Compound & Space group & System & Theory & Remark & Result \\
\hline
nickel monoaluminide & Pm$\bar{3}$m & Ni-site vacancy & r²SCAN & - & relaxation volume (216-site supercell) -3.0 Å³; distance from the vacant site to the nearest Al atom 2.42 Å \\
reduced-density amorphous InGaZnO$_4$ (ρ = 4.75 g cm⁻³) & - & Ga atom (bonded to 5 O; 3.08 Å from the defect) at an O vacancy holding one H (charge -1; as H on metal; the missing O was bonded to 2 In and 1 Zn; nearest metals In at 1.4 Å, In at 2.4 Å, Zn at 2.6 Å, Ga at 3.1 Å and In at 3.7 Å) & r²SCAN & not checked against measurements; a learned potential made the glass; metals trap two of the electrons, and in HSE06 such forms are almost never as stable as charge +1; without the cell's charged background, about 0.2 eV higher per unit of positive charge; with the core hole its sign may differ & initial-state Ga 1s binding-energy shift (relative to its element's mean in the defect-free film) -0.03 eV; initial-state Ga 1s binding-energy shift (relative to the same atom without the defect) -0.17 eV \\
ordered Hf$_{0.5}$Zr$_{0.5}$O$_2$ & Pc & Ti substituting for Hf, polar orthorhombic phase, Hf and Zr in alternate (001) planes, charge +1, spin 1/2, about C1 symmetry, nucleus: O with 1 Hf at 2.13 Å, 1 Ti at 2.14 Å, 1 O at 2.29 Å and 1 Zr at 2.29 Å, with the most spin & HSE & a lower, rearranged state exists & net p spin on the atom (in its PAW sphere) 0.509 electrons \\
methylated amorphous SiO2 (a model of SiOCH), with 2.8 Si-CH3 and 1.4 OH per nm² & - & reaction Ru(acac)2(CO)2 → Ru(acac)2(CO)* + CO (Ru(acac)2(CO)2 = bis(acetylacetonato)dicarbonylruthenium), 1.45 nm² cell & ωB97M-V//r2SCAN+rVV10 & not checked against measurements; one patch of a glass that a learned potential made; the slab may have a lower form & reaction energy (from the separated reactants to the adsorbed products) -0.21 eV; reaction energy (from the separated reactants to the separated products) 0.04 eV; desorption energy of the gaseous product 0.26 eV \\
substitutional Ti at a lattice site 3.9 Å below the stepped Ru(10$\bar{1}$5) surface & - & - & rev-vdW-DF2 & this method missed its lab check on pure metals & substitution energy (Ti taken from solid Ti, Ru returned to solid Ru) -1.22 eV \\
gaseous HfCl3(OEt) & - & - & PBE0-D3(BJ) & - & dipole moment 3.49 D; HOMO energy -9.00 eV; calculated HOMO-LUMO gap 7.76 eV; zero-point energy 193.7 kJ/mol; standard entropy at 298 K 451 J/(mol K); harmonic wavenumber of the strongest infrared band 1205 cm-1 \\
BH* dissociation to B* and H* on the W(110) surface & - & - & rev-vdW-DF2 & - & B-H distance in the transition state (breaking bond) 1.79 Å; magnitude of the transition state's imaginary frequency (rigid slab) 797 cm-1; net Bader charge on the adsorbate in the transition state -0.94 e; zero-point correction to the forward barrier -0.06 eV \\
the second intermediate in the aqueous cleavage of the Al-O bond of Al(OH)2(H2O)-OSi(OH)3 (a cluster model of a silicate of Al) by F⁻ & - & 3 further explicit waters, etchant at 1 mol/L, a path on which the metal first binds the new group; at this point: with the bond whole and a new group other than water on the metal & B3LYP-D4/C-PCM & - & Al-O distance (bond to the leaving group) 2.128 Å; Al-F distance (new bond) 1.780 Å; angle between the new bond and the bond to the leaving group 180 degrees \\
corundum (alumina) & - & C substituting for O, in the q = -2 charge state & r²SCAN & - & distance from C to Al (the 2 nearest Al) 1.82 Å; stretching force constant between C and Al (the 2 nearest Al) 18.5 eV/Å²; distance from C to Al (the 3rd to 4th nearest Al) 1.88 Å; stretching force constant between C and Al (the 3rd to 4th nearest Al) 12.7 eV/Å² \\
Sn_S in free-standing puckered monolayer SnS & - & - & dielectric-dependent range-separated hybrid r2SCAN & an unsure charge correction; such values missed their lab check & transition level above valence band (-1/-2) 2.37 eV; transition level below conduction band (-1/-2) 0.71 eV; transition level relative to the vacuum level (-1/-2) -3.30 eV \\
pristine copper (111) substrate & - & C atom (in CH3S; bonded to 3 H and S; one of 2 alike) of reacted Me2S2 (split into 2 × CH3S (on Cu)), adsorption density 1.14 nm⁻² & PBEsol ΔSCF on r2SCAN+rVV10 geometries & not checked against measurements; other products may be lower & core-level C 1s binding-energy shift (relative to C bonded to 3 H and S in gaseous Me2S2, after adding the adsorbate-free surface's work function) -1.69 eV \\
substitutional F on the O site in amorphous Ga-Zn-O (Ga:Zn = 1:5) & - & at an O site with original bond lengths of 1.82 and 1.84 Å (Ga–O) and 1.98 Å (Zn–O), E$_F$ at the CBM, relative to ½F$_2$ and ½O$_2$ & HSE & a learned potential made the glass; not checked against measurements; one site in one model & formation energy (charge +1) -0.22 eV \\
β-silicon nitride & - & O substituting for N, site: N 2c (3-fold axis), charge state: +1, w/o free-carrier scattering, directional avg. & r2SCAN + T-matrix and Boltzmann transport & this method missed its lab check on dopants that give free carriers; the defect's scattering is probably a little low; this method makes the pure crystal's conductivity far too high; a defect's relative effect may be much too large & threshold defect concentration (lowering the lattice thermal conductivity at 300 K by 10%) 1.2e+20 cm⁻³ \\
one Bi atom on free-standing monolayer InSe with one Se vacancy in the upper face & - & - & r2SCAN+rVV10 & this method missed its lab check & binding energy (at its deepest site, against the free atom, positive if bound) 2.56 eV; energy relative to bulk Bi (at its deepest site) -0.01 eV; energy relative to an adatom on the pristine sheet (at its deepest site) -2.28 eV \\
wurtzite GaN alloyed with Sc at 33.3% of the cation sites & - & (0001) film, -1% epitaxial strain, one Ga$_{32}$Sc$_{16}$N$_{48}$ SQS supercell, single-domain state & r2SCAN+rVV10 & - & clamped-ion piezoelectric constant e33 -0.94 C/m²; internal-strain part of the piezoelectric constant e33 2.35 C/m²; clamped-ion elastic constant C33 371 GPa \\
clean (110) surface of molybdenum & - & reaction Mo(CO)6 → Mo(CO)5* + CO* at a full inhibitor layer of hexafluoroacetylacetone (enol) (bound by Hhfac → C5HO2F6* + ½ H2; 2.6 per nm²), less one molecule per cell,, A = 1.54 nm² per cell & rev-vdW-DF2//r2SCAN+rVV10 & not checked against measurements; the top may be a constrained point on the way into the layer & transition-state energy (relative to the separated reactants) -0.23 eV; shift of the transition-state energy by the inhibitor (inhibited less uninhibited surface, each at its best site) 4.39 eV \\
CN* on Ni/Si-terminated NiSi(111) & - & in-plane cell area 1.16 nm² & rev-vdW-DF2 & the surface itself rearranges & work function (8.6 per nm²) 7.95 eV; mean Bader charge per adsorbate (8.6 per nm²) -1.07 e; work function (10.4 per nm²) 8.36 eV; mean Bader charge per adsorbate (10.4 per nm²) -1.05 e \\
Si(100)-(2×1), with one Cl on each dimer atom & - & etch step (*Si)SiCl3 + Cl(g) → *Si• + SiCl4(g) (Cl• breaking the last Si-Si back bond; once the site has reacted with 2 Cl2; Ge in place of one of the site's Si neighbours), 1.18 nm² cell & transition-state theory on r2SCAN+rVV10 & this method missed its lab check on barriers; a lower path may exist; includes the strain of a crowded layer; semilocal DFT tends to lower or remove radicals' barriers; without the halogen atom's spin-orbit coupling & log10 of the rate of crossing the barrier in s⁻¹ (from the gas at 1 Torr, per free site, 25 °C) 2.8; log10 of the rate of crossing the barrier in s⁻¹ (from the gas at 1 Torr, per free site, 250 °C) 3.5; log10 of the rate of crossing the barrier in s⁻¹ (from the gas at 1 Torr, per free site, 600 °C) 3.9 \\
gaseous NbF5(OH2)⁻ & - & doublet, anion of: aquapentafluoroniobium & ωB97X-D3(BJ) & - & largest F-Nb-O angle 165 degrees \\
the aqueous cleavage of the Si-O bond of Si(OH)2F-OSi(OH)3 (a cluster model of SiO2) by water (helped by F⁻) & - & 3 further explicit waters, etchant at 1 mol/L, associative path & ωB97M-V/C-PCM//B3LYP-D4 & this method missed its lab check; the change with temperature is unreliable & log10 of the Eyring rate per bond in s⁻¹ (80 °C, 1 mol/L of etchant) 4.9 \\
reaction Ir(acac)(CO)* → Ir(CO)* + acac* on Al/Ir-terminated IrAl(110) & - & acac: acetylacetonate & RPBE//rev-vdW-DF2 & the barrier may be far too high, as the path may not begin at the reactant's lowest pose & activation barrier from the adsorbed reactant 0.28 eV \\
one Sb atom on suspended single-layer 1H-WSe$_2$ with a pair of neighbouring V_Se in the upper face & - & - & RPBE on r2SCAN+rVV10 geometries & the same calculation in r2SCAN+rVV10 missed its lab check & binding energy (at its deepest site, against the free atom, positive if bound) 2.42 eV; energy relative to the free atom (at the transition state for passing through) 3.16 eV; energy relative to an adatom on the pristine sheet (at its deepest site) -2.50 eV; energy relative to an adatom on the pristine sheet (at the transition state for passing through) 3.08 eV \\
isolated cobalt atom on a free-standing hexagonal BN monolayer with a quadruple vacancy, formed by removing one B atom and the three atoms bonded to it & - & - & RPBE on r2SCAN+rVV10 geometries & the same calculation in r2SCAN+rVV10 missed its lab check & binding energy (at its deepest site, against the free atom, positive if bound) 2.45 eV; energy relative to an adatom on the pristine sheet (at its deepest site) -2.44 eV \\
gas-phase dissociation SnCl(NMe2) → SnCl + NMe2 & - & - & ωB97M-V//ωB97X-D3(BJ) & not checked against measurements & bond dissociation energy at 0 K 2.72 eV \\
fivefold site on the (100) surface of ScF$_3$ & - & reaction Sc* + F* + HBr(g) → ScBr* + HF(g) at a top Sc atom (originally bonded to 5 F), surface area of 1.62 nm² per cell & rev-vdW-DF2//r2SCAN+rVV10 & not checked against measurements & reaction energy of the ligand's uptake 0.08 eV \\
In-Ga-O in the amorphous phase (In:Ga at. ratio 1:2) & - & random atom, pristine & HSE06 ΔSCF on r2SCAN geometries & not checked against measurements; a learned potential made the glass & core-level In 3d binding-energy shift (relative to its element's mean in the defect-free film, highest of 4 sites) 0.39 eV; scatter (1σ) of the core-level In 3d binding-energy shift (over 4 sites) 0.23 eV; core-level O 1s binding-energy shift (relative to its element's mean in the defect-free film, mean over 16 sites) -0.03 eV; core-level O 1s binding-energy shift (relative to its element's mean in the defect-free film, lowest of 16 sites) -0.64 eV; core-level O 1s binding-energy shift (relative to its element's mean in the defect-free film, highest of 16 sites) 0.48 eV; scatter (1σ) of the core-level O 1s binding-energy shift (over 16 sites) 0.36 eV \\
reaction Al(N(CH3)2)* + H* → Al* + HN(CH3)2* on Al-terminated Al3Ta(110) & - & - & rev-vdW-DF2 & - & Al-N distance in the transition state (breaking bond) 3.07 Å; N-H distance in the transition state (forming bond) 1.64 Å; magnitude of the transition state's imaginary frequency (rigid slab) 956 cm-1; net Bader charge on the adsorbate in the transition state -0.43 e; zero-point correction to the forward barrier -0.06 eV \\
bixbyite In2O3 & Ia-3 & Li on In's site, on the In site with 6 O neighbours at a mean 2.19 Å, net spin 1 μB at charge -1 and 0 μB at charge -2 & HSE & one charge is never the lowest (negative U); such values missed their lab check & relaxation energy (charge -1, from the geometry of charge -2) 0.89 eV; Huang Rhys factor (charge -1, from the geometry of charge -2) 28; effective phonon energy (charge -1, along the -1/-2 configuration coordinate) 27 meV; relaxation energy (charge -2, from the geometry of charge -1) 1.17 eV; Huang Rhys factor (charge -2, from the geometry of charge -1) 35; effective phonon energy (charge -2, along the -1/-2 configuration coordinate) 30 meV \\
TiC(100) (clean surface) & - & reaction HfCl4 → HfCl3* + Cl*, 1.21 nm² supercell, gas pressure 10 Pa & transition-state theory on r2SCAN+rVV10 & this method missed its lab check on sticking probabilities & Arrhenius activation energy of the reaction from the adsorbed state (250 °C) 1.74 eV; log10 of the prefactor of the reaction from the adsorbed state in s⁻¹ (250 °C) 13.7; log10 of the rate constant of the reaction from the adsorbed state in s⁻¹ (250 °C) -3.1; log10 of the reverse rate constant in s⁻¹ (250 °C) 11.0; log10 of the forward rate per site in s⁻¹, ignoring the reverse reaction (250 °C) -3.1 \\
PtSnY & Pnma & r2SCAN cell and atomic positions, with c > a > b & r2SCAN + Boltzmann transport with a constant mean free path & this method missed its lab check; so anisotropic that a polycrystal's value can lie far from the mean & apparent carrier density from the size of the mean Hall coefficient at 295 K 2.77 ×10²² cm⁻³; Hall mobility at 295 K per nm of mean free path 1.19 cm²/(V s) \\
the transition state of the gas-phase protolysis MoO2Cl2 + HN(CH3)2 → MoO2(N(CH3)2)Cl + HCl & - & singlet path & ωB97X-D3(BJ) & - & H-Cl distance (forming bond) 1.44 Å; H-Cl Mayer bond order (forming bond) 0.70 \\
gas-phase dissociative electron attachment e⁻ + Hf(OMe)4 → Hf(OMe)3⁻ + OCH3 & - & - & ωB97M-V//ωB97X-D3(BJ) & not checked against measurements & thermochemical threshold energy at 0 K 4.75 eV \\